Simulation summary

LiCr$_{2}$InF$_{8}$ (I422), nonmagnetic calculation
functional: PBE0
calculated smallest direct gap: 2.215 eV

InGa3Sb4 (P3m1)
functional: PBE
formation energy: -0.13 eV/atom

ordered Hf$_{0.5}$Zr$_{0.5}$Se$_{2}$, isolated sheet, biaxially strained in plane by +2%
functional: PBE
hole mass (harmonic mean over directions): 0.182 m_e

Li$_{2}$ZnAl (Fm$\bar{3}$m)
functional: PBE
Poisson's ratio (Hill average): 0.268

Ba2TaSnO6 (P4/mmm), +1.5% biaxial strain in the (001) plane
functional: SevenNet-0 (machine-learned potential)
volume: 15.0 Å³/atom

ordered InTe$_{0.25}$Se$_{0.25}$S$_{0.5}$ (Pm), under biaxial strain of -2.25% in the (001) plane
functional: PBEsol
volume: 25.1 Å³/atom

TaMoSe2Te2 (P3m1), +1.2% biaxial strain in the (0001) plane
functional: r²SCAN
density of states within about 0.2 eV of the Fermi level: 0.481 states/eV per atom

TiSn$_{3}$S$_{7}$Se (P3m1), [11$\bar{2}$0] axis strained uniaxially by -1.5%
functional: rev-vdW-DF2
volume: 22.4 Å³/atom